Cs$_{3}$Sb$_{2}$Br$_{9}$ [#164] by r2SCAN+rVV10 -> density 4.41 g/cm³, energy above competing phases -34 meV/atom, cohesive energy 2.87 eV/atom
Zr5CuPb3 [P63/mcm], (11-22) surface by DFT-r2SCAN -> work function 3.80 eV
Sr2(O2)F2 [C2/m] by the study of doping limits (r2SCAN+rVV10, against HSE06's band edges) -> p-type doping limit above the valence-band top 0.02 eV
Cu$_{2}$ZnSnS$_{4}$ [#31] by HSE06 with spin-orbit coupling where it matters, averaged at 300 K, over all directions -> mean hole mass in HSE06 0.91 mₑ
CrSi [#198], (111) surface by DFT-r2SCAN -> surface energy 2.08 J/m²
Ag2CdSiSe2S2 [Pc], (010) surface, slab: large by the study of adsorption in HSE06 (starting from r2SCAN's structures) (remark: at this coverage) -> adsorption energy of H by HSE06 1.13 eV
ordered Mg$_{0.2}$Hg$_{0.4}$Cd$_{0.4}$Se [#119], hydrogen interstitial by a hydrogen-like model (on r2SCAN+rVV10's band mass) (remark: a hydrogen-like estimate) -> defect's donor level by HSE06, below the conduction-band bottom 0.01 eV, defect's deepest level by HSE06, from the nearer band edge 0.01 eV
Ag2CdSnTe4 [I-42m], interstitial H by a hydrogen-like model (on r2SCAN's band mass) (remark: a hydrogen-like estimate) -> defect's donor level, below the conduction-band bottom 0.01 eV, defect's deepest level, from the nearer band edge 0.01 eV
CaPt$_{3}$As [#129] by DFT-r2SCAN -> bulk modulus 142 GPa
marcasite-type MnSb$_{2}$, (011) surface by DFT-r2SCAN -> adsorption energy of H by r2SCAN 0.40 eV, adsorption energy of N by r2SCAN 0.23 eV, adsorption energy of H less that of N by r2SCAN 0.17 eV
CuGa3(NO2)4(NO3)16 [C2] by r2SCAN+rVV10 -> density 2.48 g/cm³, energy above competing phases 3 meV/atom, cohesive energy 3.78 eV/atom
ordered AgAlTe$_{1.5}$S$_{0.5}$ [#5] by r2SCAN+rVV10 -> energy of the cheapest swap of two unlike atoms 1.26 eV
Ca$_{4}$ZnO$_{5}$ [#79] by DFT-HSE06 -> calculated band gap 4.89 eV
ZnGa$_{2}$GeO$_{6}$ [#146] by DFT-r2SCAN -> density 6.35 g/cm³, energy above competing phases 54 meV/atom, cohesive energy 4.67 eV/atom
YSbSe$_{3}$ [#11] by r2SCAN+rVV10 -> bulk modulus 32 GPa
CrO2 [Pnma] by r2SCAN+U -> net magnetic moment 0.67 μB per atom [expt.: CrO2 (rutile, P42/mnm): saturation moment per atom = 0.67 μB (magnetization)]